DFT results

According to optB88-vdW//r²SCAN+rVV10, the reaction HfCp(NMe2)3 → C11H22HfN3* + H* (by C-H scission; HfCp(NMe2)3 = (cyclopentadienyl)tris(dimethylamido)hafnium) at a full inhibitor layer of benzenethiol (bound by PhSH → C6H5* + S* + ½ H2; 2.0 per nm²), less one molecule per cell, on bare W(110) (1.48 nm² cell) (remark: not checked against measurements) has a transition-state energy (relative to the separated reactants) of -0.84 eV, an activation barrier (from the adsorbed state) of 0.51 eV, a shift of the transition-state energy by the inhibitor (inhibited less uninhibited surface, each at its best site) of 1.68 eV and a reaction energy (from the separated reactants to the adsorbed products) of -1.65 eV.
At the rev-vdW-DF2//r²SCAN+rVV10 level, the reaction O-H* + ZrCl4 → O-ZrCl3* + HCl at a full inhibitor layer of (dimethylamino)trimethylsilane (bound by SiMe3(NMe2) + H* → SiC3H9* + C2H7N; 2.8 per nm²) on non-crystalline SiO2 with 4.1 surface OH groups per square nanometer (1.45 nm² supercell) (remark: not checked against measurements; one patch of a glass that a learned potential made; the slab has a lower form) shows a transition-state energy (relative to the separated reactants) of 0.85 eV, an activation barrier (from the adsorbed state) of 1.28 eV, a shift of the transition-state energy by the inhibitor (inhibited less uninhibited surface, each at its best site) of 1.31 eV, a reaction energy (from the separated reactants to the adsorbed products) of 0.67 eV and a reaction energy (from the separated reactants to the separated products) of 0.39 eV.
According to r²SCAN+rVV10, the reaction N-H* + HfCp(NMe2)3 → N-Hf(C5H5)(NMe2)2* + HNMe2 (HfCp(NMe2)3 = (cyclopentadienyl)tris(dimethylamido)hafnium) at a full inhibitor layer of benzotriazole (bound by benzotriazole + NH2* → C6H4N3* + NH3; 3.4 per nm²), less one molecule per cell, on amorphous Si3N4 with 4.3 NH2 and 4.3 NH per nm² (1.16 nm² cell) (remark: not checked against measurements; its edge-sharing tetrahedra may be unusually reactive; one patch of a glass that a learned potential made; the slab has a lower form) has a transition-state energy (relative to the separated reactants) of 0.64 eV, an activation barrier (from the adsorbed state) of 1.63 eV, a shift of the transition-state energy by the inhibitor (inhibited less uninhibited surface, each at its best site) of 1.12 eV, a reaction energy (from the separated reactants to the adsorbed products) of 0.46 eV and a reaction energy (from the separated reactants to the separated products) of 0.33 eV.
At the rev-vdW-DF2//r²SCAN+rVV10 level, the reaction HfCp(NMe2)3 → Hf(C5H5)(NMe2)2* + NMe2* (HfCp(NMe2)3 = (cyclopentadienyl)tris(dimethylamido)hafnium) at a full inhibitor layer of ethanol (bound by EtOH → C2H5O* + ½ H2; 5.7 per nm²) on bare Ru(0001) surface (1.57 nm² supercell) (remark: not checked against measurements; an unconfirmed saddle; includes a rearrangement of the surface; the inhibitors move aside, over an unknown barrier) shows a transition-state energy (relative to the separated reactants) of 1.40 eV, an activation barrier (from the adsorbed state) of 1.95 eV and a shift of the transition-state energy by the inhibitor (inhibited less uninhibited surface, each at its best site) of 3.17 eV.
At the rev-vdW-DF2//r²SCAN+rVV10 level, the reaction RuO4 → RuO3* + O* at a full inhibitor layer of CF3COOH (bound by CF3COOH → C2O2F3* + ½ H2; 5.6 per nm²) on bare TiN(100) surface (1.78 nm² supercell) (remark: not checked against measurements; other bonds change too; the inhibitors move aside, over an unknown barrier; the top may be a constrained point on the way into the layer) shows a transition-state energy (relative to the separated reactants) of 2.37 eV and a shift of the transition-state energy by the inhibitor (inhibited less uninhibited surface, each at its best site) of 7.99 eV.
According to HSE06-D3(BJ)//r²SCAN+rVV10, the reaction aniline → NHPh* + H* (by N-H scission) on amorphous HfO2 surface with 6.7 F atoms per nm² (1.19 nm² supercell) (remark: r2SCAN+rVV10 missed its lab check on barriers; one patch of a glass that a learned potential made; the slab has a lower form) has a transition-state energy (relative to the separated reactants) of -0.32 eV.
According to HSE06-D3(BJ)//r²SCAN+rVV10, the reaction O-H* + WCl5 → O-WCl4* + HCl on Cu2O(100) with 5.6 bridging OH per nm² (a model of copper's native oxide) (1.43 nm² cell) (remark: r2SCAN+rVV10 missed its lab check on barriers) has a transition-state energy (relative to the separated reactants) of -1.45 eV.
According to HSE06-D3(BJ)//r²SCAN+rVV10, the reaction Mo(cht)(CO)3 → Mo(cht)(CO)2* + CO (Mo(cht)(CO)3 = tricarbonyl(cycloheptatriene)molybdenum) at a full inhibitor layer of acetic acid (bound by AcOH + OH* → C2H3O2* + H2O; 5.4 per nm²), less one molecule per cell, on non-crystalline Al2O3 with 7.2 surface OH groups per square nanometer (1.11 nm² supercell) (remark: not checked against measurements; a spectator ligand has slipped on or left its metal; one patch of a glass that a learned potential made; the reference layer relaxed to a lower form; the slab has a lower form) has a transition-state energy (relative to the separated reactants) of 1.95 eV, an activation barrier (from the adsorbed state) of 2.87 eV, a shift of the transition-state energy by the inhibitor (inhibited less uninhibited surface, each at its best site) of 1.68 eV, a reaction energy (from the separated reactants to the adsorbed products) of 1.90 eV and a reaction energy (from the separated reactants to the separated products) of 1.76 eV.